{"formula": "ordered Ca₂IrCoAl₀.₅Ga₀.₅", "sg": "C2", "xc": "HISS", "electronic DOS in a window of about ±0.2 eV centered on the Fermi energy [states/eV per atom]": 0.330, "spin polarisation in the vicinity of the Fermi level [%]": 12.12, "highest spin moment of any atom [Bohr magnetons]": 1.881}